Calculated properties

crystal; symmetry; functional; result
Cs3CdBr5; No. 140; r2SCAN+rVV10; "hole effective mass in the ab plane 3.7 m_e; hole mass parallel to the c-axis 19 m_e"
CuCr2O6; P-1; r2SCAN+U; "effective mass of holes in a direction inclined at 19° to [11−1] 0.82 m_e; effective mass of holes in a direction inclined at 18° to [1−11] 1.9 m_e; effective mass of holes in a direction inclined at 19° to [011] 8.0 m_e"
CsNaZn3O4; No. 8; DFT (r2SCAN); "hole effective mass along the b axis 1.8 m_e; effective mass of holes in a direction inclined at 7° to [10−1] 4.1 m_e; effective mass of holes in a direction inclined at 20° to [101] 14 m_e"
ZrSe2Cl12; No. 43; r2SCAN+rVV10; "hole mass parallel to the c-axis 4.0 m_e; a-axis hole effective mass 12 m_e; hole effective mass along the b axis 16 m_e"
SrZnAsH; No. 129; DFT (r2SCAN); "hole effective mass in the ab plane 0.54 m_e; hole mass parallel to the c-axis 26 m_e"
Ba4AgGaS6; No. 14; r2SCAN+rVV10; "hole effective mass along the b axis 6.9 m_e; hole band mass in a direction inclined at 3° to [001] 8.3 m_e; m* of holes at 3° from the normal to (100) 19 m_e"
C10H8O2; No. 2; r2SCAN+rVV10; "m* of holes at 8° from the a-axis 6.2 m_e; effective mass of holes in a direction inclined at 13° to [1−1−1] 10 m_e; hole effective mass at 20° from the normal to the ab plane 13 m_e"
δ-Y2Si2O7; No. 62; DFT (r2SCAN); "hole effective mass along the b axis 2.6 m_e; hole mass parallel to the c-axis 4.4 m_e"
SrGeSe3; P21/c; r2SCAN+rVV10; "m* of holes at 11° from the normal to (100) 0.23 m_e; hole band mass in a direction inclined at 11° to [001] 1.7 m_e; hole effective mass along the b axis 4.6 m_e"
Mn4Si5O15; No. 2; r2SCAN+U; "effective mass of holes at 16° to the b-axis 9.5 m_e; m* of holes at 13° from the a-axis 13 m_e"
YIn(AsO4)2; No. 119; DFT (r2SCAN); "hole effective mass in the ab plane 2.8 m_e; hole mass parallel to the c-axis 5.4 m_e"
LiScHfO4; No. 74; DFT (r2SCAN); "a-axis hole effective mass 2.1 m_e; hole mass parallel to the c-axis 4.1 m_e; hole effective mass along the b axis 5.9 m_e"